DFT results

- FeCo<sub>5</sub> in No. 164, (10-10) facet, 10.2 Å thin film: EAM (force field) (remark: doubtful: the cells may differ in a second way, such as a distortion that only some of them made, so their differences needn't come from the stated change) surface energy 2.20 J/m2
- HfZrAg in No. 123, (110) facet, 6.8 Å thin film: HSE06 hybrid DFT (remark: doubtful: it includes the strain energy of another functional's geometry) surface energy 2.00 J/m2
- Sr<sub>5</sub>MgIn<sub>4</sub> in No. 123, (110) facet, 8.6 Å thin film: DFT (PBEsol) surface energy 0.62 J/m2
- CsKPdH4 in I-4m2, (100) surface, 6.1 Å film: r2SCAN meta-GGA surface energy 0.14 J/m2